Cd4HgSe5 in I-4, No. 82 | PBE | Hill shear modulus 13.89 GPa | aggregate Young's modulus Y (VRH) 37.83 GPa | c11 60.81 GPa | c12 36.24 GPa | c13 40.26 GPa
YGaP2 in P-4m2, on the lattice of InGaP2 | PBE | computed minimum direct band gap 0.431 eV
VMo3Ge4Si4 in Imm2, No. 44 | MACE-MPA-0 (machine-learned potential) | ΔHf -0.3 eV per atom
MgHfTa2O8 in C2, No. 5, +0.5% [001] uniaxial strain | PBE | average volume per atom 11 Å³/atom